compound, symmetry, system, functional, result
Cs2Na2HfS4, C222, -, hybrid DFT (HSE06), mean electron effective mass 0.48 electron masses
CuAgAl2Te4, Aem2, -, DFT (r2SCAN), hole mass (harmonic mean over directions) 0.504 m_e; energy relative to the I-4 order 39.31 meV/atom
Ti2SnS3Se3, P3m1, -1% [1-100] uniaxial strain, BEEF-vdW, volume 24.0 Å³ per atom
NiPbH6, R-3m, "(10-10) biaxial strain, ε = +1.2%", hybrid DFT (HSE06), "calculated smallest direct gap 3.170 eV; energy relative to the unstrained cell 0.493 meV/atom; mean in-plane stress, positive in tension 0.993 GPa"